amorphous In-Ga-Zn-O (In:Ga:Zn = 1:4:1), Ga atom (bonded to 4 O; 3.74 Å from the defect) at interstitial H (charge +1; as a hydroxyl; nearest metals Zn at 2.4 Å, Ga at 2.5 Å, Ga at 2.5 Å, In at 2.7 Å and In at 2.8 Å) / HSE06 on r²SCAN geometries (remark: such values missed their lab check; a learned potential made the glass) / nuclear quadrupole coupling constant C_Q of ⁷¹Ga 16.9 MHz
amorphous In-Ga-Zn oxide (In:Ga:Zn = 3:1:2), Ga atom (bonded to 4 O; 3.42 Å from the defect) at an O vacancy holding one H (charge +1; as H on metal; the missing O was bonded to 1 In and 2 Zn; nearest metals Zn at 1.9 Å, Zn at 2.0 Å, In at 2.1 Å, In at 3.3 Å and Ga at 3.4 Å) / r²SCAN (remark: such values missed their lab check; a learned potential made the glass) / nuclear quadrupole coupling constant C_Q of ⁷¹Ga 21.3 MHz / quadrupolar asymmetry parameter ηQ 0.26
amorphous In-Ga-Zn-O (In:Ga:Zn = 4:1:1), Ga atom (with a share of the trapped electrons; neighbours O at 1.86, 1.91 and 1.92 Å; nearest metal Zn at 2.41 Å; 1.97 Å from the defect) at an O vacancy (charge 0; the missing O was bonded to 2 In, 1 Ga and 1 Zn; nearest metals Zn at 1.7 Å, Ga at 2.0 Å, In at 2.4 Å, In at 2.6 Å and Ga at 3.2 Å) / LAK on r²SCAN geometries (remark: such values missed their lab check; a learned potential made the glass) / nuclear quadrupole coupling constant C_Q of ⁷¹Ga -20.4 MHz / quadrupolar asymmetry parameter ηQ 0.60
amorphous In-Ga-Zn oxide (In:Ga:Zn = 2:1:3), Ga atom (bonded to 3 O; to 4 O without the defect; 1.34 Å from the defect) at an O vacancy with one H 3.6 Å away (charge -1; as H on metal; the missing O was bonded to 1 In, 2 Ga and 1 Zn; the metals nearest to the vacant site are Ga at 1.3 Å, In at 1.7 Å, Zn at 2.7 Å, Ga at 3.1 Å and Zn at 3.3 Å) / LAK on r²SCAN geometries (remark: such values missed their lab check; a learned potential made the glass; metals trap two of the electrons, and in HSE06 such forms are almost never as stable as charge +1) / nuclear quadrupole coupling constant C_Q of ⁷¹Ga 18.3 MHz
amorphous form of InGaZnO4, Ga atom (bonded to 4 O; 3.84 Å from the defect) at interstitial H (charge -1; as H on metal; nearest metals Zn at 1.6 Å, In at 1.9 Å, Zn at 2.5 Å, Ga at 3.5 Å and Ga at 3.5 Å) / r²SCAN (remark: such values missed their lab check; a learned potential made the glass; usually not the lowest form at this charge) / nuclear quadrupole coupling constant C_Q of ⁷¹Ga -18.6 MHz / quadrupolar asymmetry parameter ηQ 0.79
amorphous Ga-Zn mixed oxide with a molar Ga-to-Zn ratio of 1:1, Ga atom (bonded to 5 O; to 6 O without the defect; 3.50 Å from the defect) at interstitial H (charge -1; as a hydroxyl; nearest metals Zn at 2.2 Å, Zn at 2.5 Å, Ga at 2.7 Å, Ga at 2.8 Å and Ga at 3.0 Å) / r²SCAN (remark: such values missed their lab check; a learned potential made the glass; metals trap two of the electrons) / nuclear quadrupole coupling constant C_Q of ⁷¹Ga 14.9 MHz / quadrupolar asymmetry parameter ηQ 0.77
amorphous In-Ga-Zn-O (In:Ga:Zn = 1:2:1), Ga atom (neighbours O at 1.83, 1.86 and 1.92 Å; H at 1.54 Å; nearest metal In at 3.09 Å; 1.54 Å from the defect) at an O vacancy holding two H (charge 0; as two H on metals; the missing O was bonded to 2 Ga and 1 Zn; nearest metals Ga at 1.7 Å, Zn at 2.6 Å, Ga at 2.6 Å, Ga at 3.1 Å and Ga at 3.1 Å) / LAK on r²SCAN geometries (remark: such values missed their lab check; a learned potential made the glass; includes a lasting rearrangement of the glass) / nuclear quadrupole coupling constant C_Q of ⁷¹Ga -26.0 MHz / quadrupolar asymmetry parameter ηQ 0.58
amorphous Ga-Zn oxide (Ga:Zn = 2:1), Ga atom (bonded to 5 O; 3.13 Å from the defect) at interstitial H (charge -1; as H on metal; nearest metals Ga at 1.6 Å, Zn at 2.1 Å, Ga at 2.3 Å, Ga at 2.9 Å and Ga at 3.1 Å) / HSE06 on r²SCAN geometries (remark: such values missed their lab check; a learned potential made the glass; usually not the lowest form at this charge; includes a lasting rearrangement of the glass; the sign means little, as η is near 1) / nuclear quadrupole coupling constant C_Q of ⁷¹Ga -25.2 MHz
amorphous In-Ga-Zn oxide (In:Ga:Zn = 3:2:1), Ga atom (bonded to 4 O at 1.82 to 1.85 Å), defect-free, quenched sample 6 / r²SCAN with semicore states (remark: such values missed their lab check; a learned potential made the glass) / nuclear quadrupole coupling constant C_Q of ⁷¹Ga 17.3 MHz
amorphous In-Ga-Zn-O (In:Ga:Zn = 1:3:2), Ga atom (bonded to 4 O; 3.85 Å from the defect) at an O vacancy with one H 3.9 Å away (charge -1; as H on metal; the missing O was bonded to 2 Ga and 1 Zn; the metals nearest to the vacant site are Zn at 1.2 Å, Ga at 1.8 Å, Ga at 2.2 Å, Zn at 3.1 Å and Zn at 3.6 Å) / LAK on r²SCAN geometries (remark: such values missed their lab check; a learned potential made the glass; metals trap two of the electrons, and in HSE06 such forms are almost never as stable as charge +1; includes a lasting rearrangement of the glass) / nuclear quadrupole coupling constant C_Q of ⁷¹Ga -22.9 MHz
amorphous In-Ga mixed oxide with a molar In-to-Ga ratio of 1:2, Ga atom (bonded to 5 O at 1.87 to 2.12 Å) (the lower in coupling of 2 such), defect-free, quenched sample 3 / r²SCAN with semicore states (remark: such values missed their lab check; a learned potential made the glass) / nuclear quadrupole coupling constant C_Q of ⁷¹Ga -15.9 MHz
amorphous Ga-Zn oxide (Ga:Zn = 1:2), Ga atom (bonded to 4 O; 3.85 Å from the defect) at interstitial H (charge -1; as H on metal; nearest metals Zn at 1.6 Å, Ga at 2.9 Å, Zn at 3.0 Å, Zn at 3.2 Å and Ga at 3.4 Å) / HSE06 on r²SCAN geometries (remark: such values missed their lab check; a learned potential made the glass; usually not the lowest form at this charge) / nuclear quadrupole coupling constant C_Q of ⁷¹Ga -19.0 MHz
amorphous form of Ga2O3, Ga atom (bonded to 5 O; 3.73 Å from the defect) at an O vacancy (charge +2; the missing O was bonded to 3 Ga; nearest metals Ga at 2.4 Å, Ga at 2.5 Å, Ga at 2.7 Å, Ga at 3.1 Å and Ga at 3.7 Å) / r²SCAN (remark: such values missed their lab check; a learned potential made the glass; includes a lasting rearrangement of the glass) / nuclear quadrupole coupling constant C_Q of ⁷¹Ga -14.4 MHz / quadrupolar asymmetry parameter ηQ 0.42
amorphous Ga-Zn mixed oxide with a molar Ga-to-Zn ratio of 5:1, Ga atom (with a share of the trapped electrons; neighbours O at 1.86, 1.89 and 1.90 Å; nearest metal Ga at 2.35 Å; 1.77 Å from the defect) at an O vacancy holding one H (charge -1; as H on metal; the missing O was bonded to 3 Ga; nearest metals Ga at 1.8 Å, Ga at 1.8 Å, Ga at 1.9 Å, Zn at 3.6 Å and Ga at 3.6 Å) / r²SCAN (remark: such values missed their lab check; a learned potential made the glass; metals trap two of the electrons; the sign means little, as η is near 1) / nuclear quadrupole coupling constant C_Q of ⁷¹Ga -24.9 MHz / quadrupolar asymmetry parameter ηQ 0.94
amorphous In-Ga-Zn-O (In:Ga:Zn = 5:1:6), Ga atom (bonded to 5 O; 3.66 Å from the defect) at an O vacancy with one H 2.7 Å away (charge -1; as H on metal; the missing O was bonded to 1 In and 3 Zn; the metals nearest to the vacant site are Zn at 1.6 Å, Zn at 1.8 Å, In at 2.0 Å, Zn at 2.2 Å and Zn at 3.1 Å) / LAK on r²SCAN geometries (remark: such values missed their lab check; a learned potential made the glass; it may ionize in a larger cell; metals trap two of the electrons, and in HSE06 such forms are almost never as stable as charge +1) / nuclear quadrupole coupling constant C_Q of ⁷¹Ga -22.1 MHz
amorphous In-Ga-Zn-O (In:Ga:Zn = 2:3:1), Ga atom (bonded to 4 O at 1.81 to 1.89 Å), defect-free, quenched sample 5 / LAK on r²SCAN geometries (remark: such values missed their lab check; a learned potential made the glass; the sign means little, as η is near 1) / nuclear quadrupole coupling constant C_Q of ⁷¹Ga 21.1 MHz